crystal, space group, system, method, remark, result
SiC, F-43m, "Bi on Si's site at the intrinsic stacking fault on (111), charge +1, relative to its site in the bulk on the polar fault's lower-energy side", HSE06 on r²SCAN geometries (VASP), not checked against measurements; uncertain by about 0.01 eV from the potential step across the fault, "E_site at d = 0.3 Å from the fault center (cation-face side, hexagonal layer) 0.122 eV; site energy at 2.2 Å from the fault center toward the anion face (hexagonal stacking) 0.196 eV; relative energy of the site with local cubic stacking 2.8 Å from the fault midplane on the cation-face side 0.060 eV"
Ge, Fd-3m, "interstitial platinum atom at an extrinsic-type stacking fault lying in the (111) plane, q = 0, with respect to the lowest-energy site in the bulk", HSE06 on r²SCAN geometries (VASP), not checked against measurements, site energy at 1.7 Å from the fault center with 6 Ge neighbors -0.154 eV
Si, Fd-3m, "interstitial argon at a coherent (111) twin boundary, q = 0, with respect to the lowest-energy site in the bulk", HSE06 on r²SCAN geometries (VASP), not checked against measurements, site energy at 0.0 Å from the fault center with 6 Si neighbors -1.693 eV
gallium arsenide (GaAs), F-43m, "Ga-site Sb at the (111) ISF, 0 charge state, referenced to the corresponding site in the bulk", r²SCAN (VASP), not checked against measurements, "E_site at d = 0.4 Å from the fault center (cation-face side, hexagonal layer) -0.264 eV; site energy at 2.9 Å from the fault center toward the anion face (hexagonal stacking) -0.055 eV; relative energy of the site with local cubic stacking 3.7 Å from the fault midplane on the cation-face side -0.178 eV; relative energy of the site with local cubic stacking 10.2 Å from the fault midplane on the cation-face side -0.009 eV"
Al, Fm-3m, "interstitial fluorine at a coherent (111) twin boundary, most favorable bulk site taken as the zero of energy", RPBE on rescaled r²SCAN geometries (VASP), not checked against measurements, site energy at 1.7 Å from the fault center with 4 Al neighbors -0.027 eV